According to HSE06@PBE, MgHg2Zn2S5 (space group Imm2) has a calculated band gap of 2.02 eV.
According to LDA, Mg2MnSe3 (space group C2/m) ((100) biaxial strain, ε = +2%) has a largest spin moment on one atom of 4.602 μB.
According to r2SCAN, rutile niobium dioxide (space group P42/mnm) has a density of states within about 0.2 eV of the Fermi level of 0.455 states/eV per atom and an energy relative to the C2/m structure of 3.83 meV/atom.
At the B3LYP level, MgHfO3 (magnesium hafnate) (space group C2/m) shows a calculated band gap of 5.77 eV.
At the PBE level, rock salt indium nitride shows an energy of formation of 0.16 eV/atom. Measurements on InN (wurtzite, P63mc) find a formation enthalpy of -4.6 kcal/mol (298 K).
At the PBE level, MnFeNiAl (space group F-43m) shows a net moment of 0.99 μB/atom.
According to rev-vdW-DF2, CdTeMoO6 (space group P-421m) ((001) biaxial strain, ε = -4.5%) has a strain normal to the (001) plane of 3.638 %.
According to PBEsol, CsTe2O6 (space group R-3m) ((11-20) biaxial strain, ε_∥ = +2%, ε_⊥ = 0) has a mean distance to the nearest neighbour of 2.108 Å, a shortest distance from O to its first shell of neighbours of 1.940 Å and a longest distance from O to its first shell of neighbours of 2.119 Å.
At the PBEsol level, PdAuSn8 (space group C222) shows a volume of 24.2 Å³/atom.
According to PBE+D3(BJ), NbPF (space group P-6m2) has a volume of 15.4 Å³/atom.
At the MACE-MPA-0 (machine-learned potential) level, YNbO4 (yttrium niobate) (space group P21/c) shows a lowest optical phonon at the zone centre (negative if imaginary) of -178.5 cm⁻¹.
According to PBE, Ni2Ge (dinickel germanide) (space group P63/mmc) ((0001) biaxial strain, ε = -2%) has a volume of 11.6 Å³/atom.
According to PBEsol, SnSiO4 (space group R-3m) (remark: doubtful) has a hole mass (harmonic mean over directions) of 2.407 m_e.
At the PBEsol level, TiTa2Al9 (space group Fmmm) (+1% biaxial strain in the (001) plane) (remark: without LO-TO splitting) shows a top optical phonon of 366 cm-1.
According to PBE, AgIn2 (space group I4/mmm) (initial space group Fmmm, No. 69) has an energy of formation of 0.01 eV/atom.
At the PET-OMat-S (machine-learned potential) level, FeRuCo2Ni2 (space group Pm) (uniaxial strain ε = +2% along [010]) shows an energy relative to the unstrained cell of 2.865 meV/atom and a uniaxial stress, positive in tension of 3.881 GPa.
At the PBEsol level, ordered Ge0.5Si0.5O2 (space group C2) (remark: doubtful) shows an energy of formation of -2.27 eV/atom.
At the AM05 level, ordered ZnSe0.2Te0.8 (space group R3m) shows a hole mass (harmonic mean over directions) of 0.196 m_e.
According to PBEsol, a two-dimensional crystal of H2CdO2 (isotropic in-plane strain of -2%) has a calculated band gap of 2.18 eV.
At the SevenNet-l3i5 (machine-learned potential) level, Cr3InN4 (space group Pm-3m) (remark: not the ground state) shows an energy of formation of -0.02 eV/atom.
According to PBEsol, W3MoSi8 (space group P2/m) has a lattice constant a of 4.517 Å, a lattice constant b of 4.529 Å, a lattice constant c of 7.835 Å, a density of 9.034 g/cm³, a mean distance to the nearest neighbour of 2.591 Å and a β of the conventional cell of 90.14 °.
According to PBE, a two-dimensional crystal of PtSe2 (platinum diselenide) (fixed PtS2 cell) has a lowest optical phonon at the zone centre (negative if imaginary) of 172.9 cm⁻¹.
At the PBE level, TaV (space group Cmmm) shows an energy of formation of 0.08 eV/atom.
At the PBE+D3(BJ) level, ordered Ge1.5Si1.5N4 (space group C2) (remark: doubtful: it includes the strain energy of another functional's geometry) shows an energy of formation of -0.67 eV/atom.